Calculations on a free-standing 2D crystal of beta-GaS (1 layer thick) with PBE+D3(BJ) yield a hole effective mass (harmonic mean over directions) of 4.393 m_0.
With DFT-LDA, we obtain for trigonal GaInNAs in P3m1 a density of states within about 0.4 eV of the Fermi energy of 0.116 states/eV per atom.